Relaxed structures from a DFT study of the In vacancy at the In core of the 90° Shockley partial in InP (F-43m)

They can include metastable forms and reference structures, such as a clean host or a free molecule. Learned potentials proposed many of the starting structures, and made any amorphous part.

The defect in the dipole's cell (In287P288, charge -1), relaxed in r2SCAN:
575
Lattice="20.4103 -20.5032 0.021 22.9027 20.5032 -0.0398 0 0 16.707" pbc="T T T"
In 23.634 -16.657 0.015
P 11.421 -10.664 0.024
P 28.304 -7.261 -0.002
In 30.705 -6.432 0.02
In 8.975 -6.345 0.016
P 30.783 -3.863 0.005
P 37.697 -3.928 -0.002
P 8.897 -3.782 0.018
In 3.977 -2.978 0.012
In 1.132 0.43 0.008
P 36.881 2.939 -0.007
P 17.416 6.4 -0.007
P 24.591 6.418 -0.01
P 31.882 6.362 0.038
In 19.8 7.252 -0.012
In 27.01 7.267 -0.002
In 34.307 7.257 -0.006
P 12.655 9.784 -0.016
P 19.835 9.815 -0.001
P 27.058 9.832 -0.007
In 15.046 10.624 0.027
In 22.228 10.684 -0.012
In 29.478 10.695 0.008
P 22.186 13.247 -0.016
P 29.459 13.262 -0.013
In 17.395 14.024 -0.006
In 24.591 14.103 -0.02
P 24.466 16.663 -0.036
In 19.643 17.495 -0.031
P 3.561 -0.438 0.078
In 8.342 0.424 0.064
In 31.86 3.783 0.111
P 15.009 13.176 0.084
In 33.185 -3.087 0.286
P 33.933 -0.614 0.9
P 36.006 -0.627 1.742
P 15.499 -0.251 1.833
In 11.775 0.645 1.852
In 13.932 3.877 1.947
In 12.681 -6.295 2.035
P 12.772 -3.727 1.951
In 15.277 -2.77 2.039
P 30.045 -0.496 2.001
P 22.909 -0.423 2.042
In 17.961 0.417 2.013
In 25.35 0.446 1.984
In 40.859 0.45 2.041
P 18.441 2.967 2.043
P 11.469 3.132 2.036
In 6.777 3.9 2.044
In 9.075 7.285 2.028
P 22.855 20.06 2.049
P 17.632 -17.505 2.091
In 20.045 -16.645 2.097
P 19.918 -14.092 2.094
P 27.092 -14.057 2.07
In 15.033 -13.26 2.099
In 22.326 -13.237 2.093
P 15.039 -10.682 2.094
P 22.288 -10.681 2.086
P 29.453 -10.676 2.076
In 31.867 -9.904 2.084
In 10.216 -9.76 2.116
In 17.465 -9.809 2.093
In 24.688 -9.818 2.087
P 31.848 -7.362 2.089
P 24.721 -7.263 2.081
P 10.236 -7.176 2.106
P 17.516 -7.246 2.09
In 19.941 -6.389 2.086
In 27.119 -6.419 2.081
P 27.226 -3.86 2.07
P 5.239 -3.809 2.11
P 20.088 -3.834 2.084
In 36.516 -3.141 2.1
In 22.507 -2.964 2.07
In 29.621 -3.038 2.09
In 7.667 -2.911 2.139
In 4.833 0.434 2.133
P 4.413 2.978 2.078
P 25.692 2.992 2.055
In 35.544 3.724 2.08
In 20.831 3.831 2.06
In 28.146 3.823 2.068
P 35.509 6.321 2.069
P 13.848 6.432 2.073
P 20.987 6.396 2.077
P 28.237 6.391 2.079
In 30.671 7.24 2.131
In 16.242 7.251 2.076
In 23.384 7.27 2.077
P 16.246 9.803 2.11
P 23.434 9.835 2.079
P 30.706 9.821 2.096
In 18.635 10.655 2.087
In 25.844 10.697 2.079
P 18.589 13.212 2.091
P 25.819 13.261 2.072
In 20.974 14.084 2.074
In 28.237 14.131 2.077
P 20.844 16.643 2.057
In 23.233 17.512 2.051
In 34.228 -6.541 2.219
P 33.032 2.886 2.249
P 7.302 -0.364 2.253
P 34.168 -4 2.407
In 32.347 0.418 2.647
P 12.383 -0.479 4.027
In 28.817 0.428 4.033
In 37.091 0.429 3.993
In 11.627 -2.942 4.097
P 19.227 -0.4 4.126
P 26.431 -0.436 4.117
P 39.573 -0.435 4.059
In 21.683 0.436 4.127
P 14.924 2.986 4.135
P 22.05 2.984 4.142
P 36.853 2.973 4.149
In 17.314 3.827 4.145
In 24.469 3.848 4.141
In 39.295 3.842 4.132
P 10.261 6.501 4.127
P 24.448 16.653 4.143
In 19.643 17.527 4.133
P 21.239 -17.518 4.183
In 23.641 -16.659 4.187
P 16.28 -14.103 4.181
P 23.513 -14.105 4.181
In 18.702 -13.241 4.18
In 25.909 -13.249 4.176
P 11.423 -10.678 4.196
P 18.679 -10.683 4.174
P 25.857 -10.697 4.173
In 28.254 -9.869 4.167
In 13.839 -9.763 4.175
In 21.093 -9.825 4.174
P 21.14 -7.268 4.167
P 28.25 -7.326 4.171
P 13.867 -7.183 4.156
In 30.663 -6.593 4.183
In 23.543 -6.398 4.166
In 9.031 -6.251 4.198
In 16.312 -6.333 4.166
P 30.642 -4.068 4.162
P 37.707 -3.902 4.202
P 16.414 -3.773 4.151
P 23.682 -3.843 4.156
P 9.053 -3.646 4.21
In 3.951 -2.986 4.187
In 26.084 -2.983 4.154
In 18.876 -2.942 4.159
P 3.566 -0.44 4.173
In 1.156 0.435 4.151
In 14.829 0.401 4.151
P 29.349 2.948 4.178
P 7.892 3.109 4.157
In 10.277 3.966 4.152
P 17.405 6.393 4.173
P 24.603 6.414 4.158
P 31.878 6.352 4.242
In 19.797 7.246 4.164
In 34.309 7.24 4.164
In 12.673 7.272 4.152
In 27.021 7.275 4.162
P 12.647 9.819 4.168
P 19.83 9.807 4.173
P 27.076 9.846 4.163
In 15.054 10.61 4.205
In 22.223 10.677 4.167
In 29.498 10.728 4.176
P 22.18 13.237 4.162
P 29.507 13.309 4.162
In 17.397 14.042 4.185
In 24.582 14.096 4.157
In 31.843 3.773 4.33
P 15.029 13.153 4.261
In 8.381 0.592 4.416
In 32.927 -3.123 4.486
P 32.249 -0.632 5.125
In 10.849 0.597 5.732
P 30.169 -0.629 5.944
P 36.127 -0.499 6.138
In 40.832 0.435 6.15
P 17.528 -7.245 6.241
In 19.951 -6.39 6.249
P 20.097 -3.836 6.231
In 29.582 -3.124 6.234
In 22.517 -2.966 6.242
P 22.9 -0.423 6.212
In 25.315 0.461 6.222
P 11.442 3.05 6.199
P 18.48 2.977 6.248
P 25.671 3.004 6.24
In 20.88 3.836 6.24
In 13.838 3.87 6.229
In 28.112 3.852 6.237
P 13.836 6.426 6.241
In 9.07 7.287 6.229
In 23.396 7.264 6.247
P 25.805 13.243 6.245
In 20.976 14.095 6.247
In 28.22 14.104 6.245
P 20.84 16.657 6.226
In 23.23 17.525 6.229
P 22.867 20.077 6.197
P 17.608 -17.516 6.264
In 20.028 -16.659 6.27
P 19.907 -14.102 6.271
P 27.087 -14.063 6.28
In 15.076 -13.219 6.271
In 22.317 -13.248 6.271
P 15.057 -10.655 6.258
P 22.28 -10.69 6.266
P 29.452 -10.671 6.261
In 31.861 -9.881 6.282
In 10.219 -9.768 6.284
In 17.483 -9.802 6.259
In 24.679 -9.827 6.259
P 24.708 -7.273 6.258
P 31.847 -7.338 6.295
P 10.235 -7.184 6.284
In 27.108 -6.445 6.26
In 12.68 -6.304 6.271
P 27.189 -3.891 6.255
P 5.204 -3.845 6.27
P 12.748 -3.724 6.282
In 36.51 -3.049 6.274
In 7.616 -2.925 6.279
In 15.264 -2.909 6.282
P 7.002 -0.434 6.336
In 4.635 0.426 6.309
In 18.118 0.427 6.285
P 4.389 2.984 6.266
In 35.639 3.846 6.279
In 6.764 3.89 6.269
P 20.996 6.401 6.252
P 28.226 6.413 6.259
P 35.559 6.406 6.255
In 16.235 7.244 6.264
In 30.657 7.265 6.306
P 16.244 9.797 6.294
P 23.433 9.827 6.253
P 30.701 9.838 6.271
In 18.636 10.647 6.262
In 25.843 10.681 6.252
P 18.597 13.202 6.264
In 34.239 -6.53 6.364
P 15.659 -0.374 6.416
P 33.218 2.942 6.43
P 34.192 -3.984 6.482
In 33.843 0.465 6.819
P 10.57 -0.443 8.076
P 26.616 -0.423 8.241
In 29.105 0.438 8.184
In 37.367 0.406 8.172
In 28.278 -9.811 8.346
P 21.136 -7.256 8.345
P 13.901 -7.232 8.334
In 16.343 -6.392 8.344
In 23.544 -6.39 8.346
P 16.488 -3.844 8.332
P 23.689 -3.828 8.335
In 18.931 -2.983 8.338
In 26.094 -2.954 8.335
In 11.285 -2.913 8.276
P 19.365 -0.451 8.322
P 39.757 -0.449 8.286
In 21.761 0.442 8.314
P 36.882 2.938 8.348
P 7.938 2.982 8.335
P 22.068 2.992 8.335
P 29.381 2.979 8.306
P 15.001 3.12 8.343
In 10.299 3.901 8.295
In 17.382 3.896 8.345
In 24.479 3.864 8.334
In 39.299 3.855 8.328
P 10.256 6.449 8.307
P 24.596 6.421 8.343
In 12.661 7.253 8.33
In 19.831 7.279 8.345
In 34.306 7.253 8.348
P 12.65 9.797 8.338
P 27.054 9.828 8.347
In 22.237 10.693 8.342
P 29.444 13.247 8.342
P 22.187 13.253 8.338
In 17.395 14.026 8.348
In 24.591 14.106 8.334
P 24.459 16.664 8.318
In 19.645 17.496 8.323
P 21.225 -17.519 8.363
In 23.624 -16.656 8.37
P 16.285 -14.09 8.364
P 23.515 -14.097 8.362
In 18.707 -13.233 8.362
In 25.9 -13.2 8.354
P 11.42 -10.669 8.378
P 18.678 -10.674 8.354
P 25.875 -10.65 8.351
In 13.848 -9.798 8.355
In 21.093 -9.816 8.353
P 28.303 -7.257 8.352
In 8.957 -6.367 8.375
In 30.705 -6.432 8.373
P 30.782 -3.863 8.359
P 37.698 -3.926 8.352
P 8.859 -3.813 8.377
In 3.969 -2.977 8.367
P 3.549 -0.438 8.437
In 1.123 0.429 8.365
In 8.185 0.406 8.42
P 17.441 6.444 8.354
P 31.881 6.36 8.391
In 27.015 7.266 8.351
P 19.843 9.834 8.354
In 15.046 10.626 8.383
In 29.473 10.685 8.362
P 15.009 13.178 8.438
In 14.545 0.609 8.537
In 31.858 3.781 8.463
In 33.185 -3.086 8.639
P 33.933 -0.613 9.254
In 12.076 0.603 9.843
P 36.006 -0.626 10.096
P 12.766 -3.715 10.293
In 25.374 0.449 10.338
P 17.633 -17.505 10.447
P 27.088 -14.062 10.427
In 22.326 -13.237 10.45
P 22.287 -10.68 10.441
P 29.449 -10.67 10.429
In 31.864 -9.9 10.444
In 17.469 -9.819 10.447
In 24.687 -9.815 10.442
P 31.847 -7.359 10.444
P 17.521 -7.258 10.448
P 24.718 -7.259 10.435
In 19.945 -6.397 10.439
In 27.118 -6.415 10.436
In 12.684 -6.29 10.389
P 27.222 -3.855 10.424
P 20.1 -3.84 10.439
In 22.519 -2.961 10.424
In 29.619 -3.036 10.442
In 15.304 -2.922 10.408
P 30.038 -0.493 10.354
P 15.909 -0.436 10.433
P 22.939 -0.421 10.402
In 18.282 0.421 10.444
In 40.864 0.451 10.401
P 4.401 2.977 10.433
P 11.435 3.048 10.376
P 18.505 2.982 10.432
P 25.7 2.996 10.414
In 35.544 3.723 10.434
In 20.892 3.849 10.433
In 28.153 3.826 10.424
In 6.768 3.892 10.401
In 13.805 3.942 10.427
P 35.509 6.319 10.424
P 21.003 6.411 10.435
P 28.241 6.394 10.434
P 13.843 6.48 10.434
In 9.068 7.292 10.386
In 16.25 7.259 10.448
In 23.4 7.279 10.435
P 23.438 9.841 10.434
In 18.638 10.661 10.445
In 25.847 10.699 10.435
P 18.59 13.217 10.446
P 25.817 13.262 10.426
In 20.976 14.088 10.43
In 28.234 14.128 10.434
P 20.845 16.646 10.413
In 23.233 17.514 10.408
P 22.863 20.063 10.417
In 20.046 -16.645 10.455
P 19.918 -14.091 10.45
In 15.033 -13.263 10.454
P 15.04 -10.686 10.45
In 10.219 -9.76 10.472
P 10.24 -7.176 10.459
P 5.23 -3.814 10.464
In 36.516 -3.14 10.455
In 7.657 -2.916 10.505
In 4.804 0.432 10.506
In 30.674 7.241 10.485
P 16.248 9.81 10.466
P 30.708 9.822 10.451
In 34.227 -6.539 10.573
P 7.256 -0.376 10.646
P 33.029 2.887 10.602
P 34.167 -3.999 10.761
In 32.343 0.419 10.998
P 12.378 -0.424 12.209
In 37.09 0.43 12.347
P 39.572 -0.434 12.414
In 28.817 0.43 12.392
P 21.242 -17.518 12.543
In 23.645 -16.66 12.549
P 16.28 -14.102 12.536
P 23.515 -14.106 12.538
In 18.702 -13.24 12.536
In 25.91 -13.249 12.533
P 18.678 -10.682 12.534
P 25.857 -10.697 12.528
In 28.253 -9.868 12.524
In 13.839 -9.757 12.529
In 21.092 -9.823 12.53
P 21.138 -7.266 12.526
P 28.248 -7.325 12.525
P 13.869 -7.178 12.509
In 30.662 -6.592 12.538
In 23.541 -6.394 12.522
In 16.319 -6.348 12.532
P 30.64 -4.066 12.515
P 16.438 -3.798 12.54
P 23.681 -3.839 12.516
In 3.954 -2.986 12.545
In 26.083 -2.979 12.511
In 11.667 -2.87 12.459
In 18.894 -2.95 12.519
P 26.43 -0.431 12.484
In 1.167 0.436 12.524
In 21.766 0.437 12.523
P 29.35 2.95 12.536
P 14.922 2.957 12.48
P 22.071 2.99 12.521
P 36.853 2.973 12.503
P 7.898 3.094 12.506
In 17.304 3.813 12.525
In 39.295 3.842 12.487
In 24.484 3.855 12.507
In 10.28 3.963 12.464
P 17.407 6.384 12.53
P 24.611 6.42 12.517
P 10.261 6.501 12.473
In 19.796 7.244 12.524
In 34.31 7.242 12.519
In 12.671 7.277 12.535
In 27.028 7.281 12.519
P 12.646 9.823 12.528
P 19.831 9.806 12.527
P 27.081 9.851 12.518
In 22.223 10.677 12.523
In 29.503 10.735 12.53
P 22.181 13.238 12.517
P 29.517 13.316 12.514
In 17.397 14.043 12.541
In 24.583 14.097 12.513
P 24.45 16.654 12.5
In 19.643 17.528 12.489
P 11.424 -10.676 12.551
In 9.042 -6.236 12.551
P 37.708 -3.901 12.557
P 9.08 -3.633 12.554
P 3.581 -0.439 12.567
P 19.347 -0.423 12.583
In 14.815 0.354 12.589
P 31.879 6.354 12.598
In 15.053 10.613 12.562
P 15.029 13.156 12.615
In 31.843 3.775 12.685
In 32.926 -3.122 12.84
In 8.422 0.58 12.77
P 32.248 -0.632 13.478
In 10.95 0.652 13.995
P 30.169 -0.628 14.3
P 36.124 -0.499 14.491
In 40.83 0.436 14.506
P 11.471 3.094 14.516
P 17.609 -17.515 14.619
In 20.03 -16.658 14.626
P 19.907 -14.101 14.627
P 27.095 -14.067 14.634
In 15.075 -13.215 14.624
In 22.317 -13.247 14.626
P 15.056 -10.651 14.612
P 22.279 -10.689 14.621
P 29.454 -10.675 14.615
In 31.862 -9.881 14.642
In 10.223 -9.756 14.638
In 17.481 -9.797 14.62
In 24.678 -9.825 14.613
P 24.706 -7.272 14.613
P 10.247 -7.171 14.635
P 17.526 -7.241 14.614
In 19.949 -6.387 14.612
In 27.107 -6.445 14.615
In 12.689 -6.268 14.619
P 27.188 -3.891 14.611
P 5.22 -3.839 14.623
P 20.094 -3.836 14.605
P 12.787 -3.694 14.625
In 29.581 -3.124 14.589
In 22.512 -2.966 14.606
In 36.509 -3.049 14.628
In 7.64 -2.932 14.622
In 15.303 -2.76 14.635
P 22.917 -0.427 14.623
In 17.988 0.396 14.632
In 25.325 0.461 14.601
P 4.408 2.982 14.623
P 18.449 2.956 14.62
P 25.676 3.005 14.606
In 20.836 3.826 14.602
In 35.638 3.848 14.633
In 6.783 3.886 14.618
In 28.114 3.856 14.597
P 13.846 6.38 14.591
P 20.991 6.392 14.608
P 28.229 6.417 14.615
P 35.559 6.407 14.609
In 16.226 7.239 14.622
In 9.079 7.28 14.582
In 23.389 7.262 14.603
P 16.243 9.795 14.646
P 23.434 9.826 14.608
P 30.705 9.845 14.625
In 18.635 10.643 14.617
In 25.844 10.684 14.606
P 18.598 13.199 14.618
P 25.812 13.246 14.598
In 20.976 14.094 14.602
In 28.228 14.109 14.597
P 20.841 16.655 14.58
In 23.231 17.524 14.585
P 22.863 20.076 14.557
P 31.847 -7.337 14.65
In 34.238 -6.529 14.718
P 7.085 -0.43 14.732
In 4.698 0.427 14.687
In 13.918 3.796 14.669
In 30.66 7.271 14.661
P 34.191 -3.983 14.836
P 33.218 2.943 14.784
P 15.541 -0.253 14.901
In 33.842 0.466 15.172
P 10.835 -0.367 16.455
In 29.109 0.437 16.544
In 37.363 0.407 16.523
In 11.344 -2.905 16.634
P 39.751 -0.451 16.637
P 26.624 -0.427 16.611
In 10.316 3.902 16.611
P 21.234 -17.519 16.716
P 16.284 -14.088 16.717
P 23.518 -14.098 16.714
In 18.705 -13.23 16.716
In 25.903 -13.201 16.703
P 18.677 -10.671 16.711
P 25.877 -10.651 16.702
In 13.848 -9.785 16.707
In 21.091 -9.814 16.708
In 28.281 -9.816 16.699
P 21.136 -7.256 16.704
P 13.9 -7.22 16.683
In 23.543 -6.392 16.703
In 16.333 -6.344 16.703
P 16.46 -3.802 16.698
P 23.689 -3.833 16.695
In 18.9 -2.961 16.696
In 26.092 -2.957 16.692
P 19.274 -0.429 16.692
In 21.68 0.438 16.684
P 14.958 2.728 16.682
P 7.962 2.984 16.691
P 22.044 2.984 16.688
P 29.384 2.978 16.663
In 17.2 3.837 16.68
In 24.457 3.86 16.689
In 39.297 3.857 16.68
P 10.273 6.449 16.661
In 12.688 7.235 16.673
